Computed values

[PBEsol] Zr6MnRu3Ga2O2 in R-3m, rhombohedral: density ρ = 8.47 g/cm3, E_compound − E_competing phases = 35 meV atom⁻¹, electronic density of states at the Fermi level N(E_F) = 0.56 per eV per atom
[r²SCAN+U] iseite (Mn2Mo3O8): ΔE_f = -1.96 eV per atom
[r²SCAN] Ca3TiOS4 in P1, triclinic: density ρ = 2.78 g/cm3, E_compound − E_competing phases = 50 meV atom⁻¹, crystal binding energy relative to isolated atoms = 5.24 eV per atom
[r²SCAN] La2MoO6 in P21/c: ΔE_f = -3.08 eV per atom
[r²SCAN] CoAlB3O7(OH) in Fmm2, orthorhombic: ΔE_f = -2.30 eV per atom
[r²SCAN] MgInZrN3 in P2/c, monoclinic: magnetization M = 0.00 Bohr magnetons per atom
[the learned potential PET-OMATPES, at its own relaxed structure and not DFT's] Fe2Al in P-3m1: MLIP-relaxed volume = 12.24 A^3/atom, MLFF-predicted E_form after MLFF relaxation = -0.151 eV per atom, energy relative to competing phases from a machine-learning potential at its own optimized geometries = 80 meV atom⁻¹
[r²SCAN] FePSe in P21/c: modulus of rigidity = 126 GPa, elastic modulus = 293 GPa
[r²SCAN+rVV10] NiCuAuSe in Immm, orthorhombic: volume per atom = 15.2 A^3/atom
[r²SCAN] Ti5CrB9 in Cmcm, orthorhombic: B_0 = 246 GPa
[r²SCAN] La2GaP in Cmcm: ΔE_f = -1.25 eV per atom
[r²SCAN] Sc3CoC4 in Immm, orthorhombic, (0 0 1) facet: vacuum work function = 1.99 eV
[LAK] Cs3Na2SiP3 in Cmce, orthorhombic: theoretical minimum direct energy gap = 1.80 eV, theoretical band gap with SOC = 1.68 eV
[r²SCAN] LaMnPd6 in Fm-3m: modulus of rigidity = 44 GPa, elastic modulus = 119 GPa
[r²SCAN] Tl2MoO6 in P21/c: ΔE_f = -1.34 eV per atom
[r²SCAN] Lu3CuO5 in P21/m, monoclinic: magnetization M = 0.00 Bohr magnetons per atom
[r²SCAN+rVV10] Sn5Te4 in P4/nmm: density ρ = 6.51 g/cm3, E_compound − E_competing phases = 21 meV atom⁻¹, crystal binding energy relative to isolated atoms = 3.27 eV per atom, electronic density of states at the Fermi level N(E_F) = 0.12 per eV per atom
[r²SCAN+rVV10] Ru2IrO7 in C2/c, monoclinic: volume per atom = 10.5 A^3/atom
[r²SCAN] SrZr2O5 in P-62m: density ρ = 4.83 g/cm3, E_compound − E_competing phases = 265 meV atom⁻¹, crystal binding energy relative to isolated atoms = 6.81 eV per atom
[r²SCAN] CrIr2Ag in P4/mmm, tetragonal: density ρ = 15.54 g/cm3, E_compound − E_competing phases = 48 meV atom⁻¹, crystal binding energy relative to isolated atoms = 5.29 eV per atom, electronic density of states at the Fermi level N(E_F) = 0.72 per eV per atom
[r²SCAN] TiMo4Fe3 in R-3m, rhombohedral: density ρ = 8.73 g/cm3, E_compound − E_competing phases = 185 meV atom⁻¹, crystal binding energy relative to isolated atoms = 5.05 eV per atom, electronic density of states at the Fermi level N(E_F) = 0.71 per eV per atom
[r²SCAN] LiMnTe2 in Fd-3m, cubic: ΔE_f = -0.70 eV per atom
[r²SCAN] NbWCo2 in R3m, rhombohedral: ΔE_f = 0.01 eV per atom
[r²SCAN] BaCa2O3 in Pmma, orthorhombic: ΔE_f = -2.97 eV per atom
[PBEsol+DMFT at 600 K, paramagnetic] Sr9Nb7O24 in R-3, double counting: following, bands: pbesol, kelvin: 600: DMFT gap in the paramagnetic phase = 0.0 eV, DMFT mass enhancement = 1.40, γ_DMFT per f.u. = 33.6 mJ/(mol K²), maximum persistent local magnetic moment along one axis in the paramagnetic state (DMFT) = 0.30 Bohr magnetons, largest unscreened (instantaneous) local moment along one axis within DMFT = 1.49 Bohr magnetons
[r²SCAN+rVV10] ZnSnSb2 in F-43m, cubic: magnetization M = 0.00 Bohr magnetons per atom
[r²SCAN+U] Cu2NiSiO6 in R3, rhombohedral: maximum atomic magnetic moment μ_max = 1.39 Bohr magnetons, spontaneous magnetization = 0.26 T, ferromagnetic stabilization energy relative to the lowest competing magnetic order = -83 meV per magnetic atom
[HSEsol] Ba3MgMn6Cu2As6Te2 in Imm2: maximum atomic magnetic moment μ_max = 4.18 Bohr magnetons, spontaneous magnetization = 0.00 T
[r²SCAN] CaGePN3 in Pna21, orthorhombic: volume per atom = 13.0 A^3/atom
[r²SCAN+rVV10] Cu4Bi2O in I4/mmm, tetragonal: magnetization M = 0.00 Bohr magnetons per atom
[r²SCAN+rVV10] LiHgIn3Bi4 in P-43m, (210) surface: surface formation energy = 0.47 J m⁻²
[r²SCAN+rVV10] BiGeRuO7 in Cc, monoclinic: maximum atomic magnetic moment μ_max = 1.08 Bohr magnetons, spontaneous magnetization = 0.00 T, ferromagnetic stabilization energy relative to the lowest competing magnetic order = -201 meV per magnetic atom